Computed values

## substrate-free Hf$_{0.5}$Zr$_{0.5}$O$_2$ film 8 cation layers thick, cut parallel to the (011) plane of the monoclinic P21/c crystal, Hf and Zr in alternate planes, with 3 NH3 taken up on each face per 38 Å² cell
r2SCAN+rVV10 results
remark: not checked against measurements; sensitive to the arrangement of H
effective CN in cation plane 1, counted from the surface of higher vacuum energy: 6.7
effective CN in cation plane 2, counted from the surface of higher vacuum energy: 6.7
effective CN in cation plane 3, counted from the surface of higher vacuum energy: 6.7
effective CN in cation plane 4, counted from the surface of higher vacuum energy: 6.7
effective CN in cation plane 5, counted from the surface of higher vacuum energy: 6.7
effective CN in cation plane 6, counted from the surface of higher vacuum energy: 6.7

## t-ZrO$_2$ (112) slab in vacuum (P42/nmc, 8 cation layers), indexed on a 3.6 × 3.6 × 5.2 Å cell, in-plane lattice relaxed, with areas as cut, bare
r2SCAN+rVV10 results
remark: not checked against measurements; the film left that phase as it relaxed, and what it became depends on the search
eff. coordination no., cation layer 1 from the surface, avg. of both faces: 5.1